KGe$_3$As$_3$ (C2/m) by r2SCAN+rVV10 → E$_{form}$ -0.2 eV/atom
LiPd2ScTe2 (P-4m2) by r2SCAN+rVV10 → E$_{form}$ -1.0 eV/atom